Ta2Ti3Ir (R-3m) by revTPSS → DOS within ~0.2 eV of EF 0.897 states/eV per atom
Zn2Ni3CdMg2 (Immm) by rev-vdW-DF2 → DOS within ~0.2 eV of EF 0.343 states/eV per atom
MgZr2ScN (P4/mmm), with the lattice vectors of ScZr2ZnN by r2SCAN+D3(BJ)+SOC → DOS within ~0.2 eV of EF 0.406 states/eV per atom
Sc2PBi (P6_3/mmc), +1.5% biaxial (11-20) strain at constant perpendicular cell length by HISS → DOS within ~0.2 eV of EF 0.187 states/eV per atom, E_strain 6.330 meV per atom, mean in-plane normal stress in the tension-positive convention 2.900 GPa
Co7Al (Fm-3m) by r2SCAN meta-GGA → DOS within ~0.2 eV of EF 0.669 states/eV per atom, spin polarization near EF -63.53 %, largest single-site spin moment (m_max) 1.914 μ_B
NiPdAg3 (P2/m), pressure: 4 GPa by HSE12 (remark: doubtful: the cell isn't fully relaxed) → DOS within ~0.2 eV of EF 0.216 states/eV per atom, spin polarization near EF -1.35 %, largest single-site spin moment (m_max) 1.023 μ_B
Fe3Co4Ge (P4/mmm), at 4 GPa by PBEsol+SOC → DOS within ~0.2 eV of EF 0.787 states/eV per atom, largest single-site spin moment (m_max) 2.787 μ_B, largest orbital moment magnitude on any atom 0.072 μ_B
Ti4PN2S (P-6m2) by HSE06 hybrid DFT → DOS within ~0.2 eV of EF 0.293 states/eV per atom
TaO (tantalum(II) oxide) (R-3m), pressure: 4 GPa by vdW-DF3-opt1 → DOS within ~0.2 eV of EF 0.418 states/eV per atom, Fermi-surface average of vF 7.939 10⁵ m/s
Ti4SbN2S (P-6m2) by HSE06 hybrid DFT → DOS within ~0.2 eV of EF 0.324 states/eV per atom
ordered Ti0.75Zr0.25 (Cmmm) by LDA (VWN) → DOS within ~0.2 eV of EF 1.787 states/eV per atom, Fermi-surface average of vF 3.236 10⁵ m/s
IrTa (Cmcm) by WC → DOS within ~0.2 eV of EF 0.596 states/eV per atom, Fermi-surface average of vF 3.938 10⁵ m/s
In2Al2As3Bi (R3m) by HSE06 hybrid DFT → DOS within ~0.2 eV of EF 0.037 states/eV per atom
Al3Mo2 (Fdd2), with the lattice vectors of Nb2Al3 by DFT-LDA → DOS within ~0.2 eV of EF 0.780 states/eV per atom
GaAu2Mn (Fm-3m) by SCAN+rVV10 → DOS within ~0.2 eV of EF 0.359 states/eV per atom, Fermi-surface average of vF 9.573 10⁵ m/s, spin polarization near EF -21.19 %, largest single-site spin moment (m_max) 4.121 μ_B
AlAg6Cd (P-6m2) by r2SCAN+D3(BJ) → DOS within ~0.2 eV of EF 0.321 states/eV per atom
MnCuGdGe2 (I-4m2), -3.6% (100) biaxial strain by r2SCAN+SOC → DOS within ~0.2 eV of EF 0.413 states/eV per atom, largest single-site spin moment (m_max) 6.850 μ_B, largest orbital moment magnitude on any atom 0.008 μ_B
InPd3 (Pm-3m), [110] axis strained uniaxially by +1.6% by WC → DOS within ~0.2 eV of EF 0.801 states/eV per atom, Fermi-surface average of vF 3.574 10⁵ m/s, E_strain 1.192 meV per atom, longitudinal stress in uniaxial tension (+) or compression (−) 1.556 GPa
δ′-dititanium nitride, -3% (100) biaxial strain by DFT-LDA → DOS within ~0.2 eV of EF 0.440 states/eV per atom, E_strain 30.10 meV per atom, mean in-plane normal stress in the tension-positive convention -13.66 GPa
ordered Hf0.5Zr0.5Se1.5Te0.5 (P3m1), +2% (0001) biaxial strain by DFT-LDA → DOS within ~0.2 eV of EF 0.178 states/eV per atom
Cu4NiRu (P4/mmm) by r2SCAN+rVV10 → DOS within ~0.2 eV of EF 0.650 states/eV per atom
Ir5Ni (P4/mmm) by DFT (PBEsol) → DOS within ~0.2 eV of EF 1.058 states/eV per atom
ZrTe2S (P2_1/m), with the lattice vectors of TiTe2S by r2SCAN+D3(BJ) → DOS within ~0.2 eV of EF 0.191 states/eV per atom
L12 ZrRh3 (Pm-3m) by r2SCAN+rVV10 → DOS within ~0.2 eV of EF 0.816 states/eV per atom, Fermi-surface average of vF 4.638 10⁵ m/s
ordered TaAs0.5P0.5 (Imm2) by HISS → DOS within ~0.2 eV of EF 0.073 states/eV per atom
Hf3Se2 (I4/mmm), [110] axis strained uniaxially by +0.5% by r2SCAN-L → DOS within ~0.2 eV of EF 0.310 states/eV per atom
VW2Al3 (P4/mmm) by r2SCAN meta-GGA (remark: doubtful) → DOS within ~0.2 eV of EF 0.880 states/eV per atom
ordered Ge0.5Si0.5 (Iba2) by GFN1-xTB (tight binding) → DOS within ~0.2 eV of EF 0.073 states/eV per atom
CoGe (cobalt monogermanide) (P6/mmm) by r2SCAN meta-GGA → DOS within ~0.2 eV of EF 0.371 states/eV per atom
delafossite CoPdO2, [1-100] axis strained uniaxially by -0.75% by mTASK → DOS within ~0.2 eV of EF 0.113 states/eV per atom
Pd4NbMo (Pmmm) by DFT-LDA → DOS within ~0.2 eV of EF 0.653 states/eV per atom
Pt2Sc3 (P-3m1) by DFT (PBEsol) → DOS within ~0.2 eV of EF 0.533 states/eV per atom, GH 47.40 GPa, Hill Young's modulus EH 125.5 GPa, elastic stiffness c11 175.5 GPa, elastic stiffness c12 86.17 GPa, elastic stiffness c13 90.86 GPa